Computed values

Crystal & Symmetry & Case & Theory & Remark & Defect formation enthalpy ΔHf [eV] \\
\hline
V2CoNiSi2 & P-4m2 & neutral Co vacancy, 24-atom cell, from the pure elements & SevenNet-0 (machine-learned potential) & - & 0.93 \\
Ti2VPt & Fm-3m, no. 225 & neutral vacancy on the vanadium sublattice (v_{V}), 32-atom supercell, elemental reference states & SevenNet-l3i5 (machine-learned potential) & - & 0.63 \\
GeSiC2 & P-6m2, no. 187 & neutral vacancy on the Ge sublattice (VGe), 36-atom supercell, elemental reference states & MACE-MPA-0 (machine-learned potential) & doubtful: it includes the strain energy of another functional's geometry & 5.35 \\
NbSnS4 & P3m1, no. 156 & neutral Sn interstitial (Sn_{i}), 24-atom supercell, elemental reference states & PET-MAD-S 1.6 (machine-learned potential) & doubtful: it includes the strain energy of another functional's geometry & 0.90 \\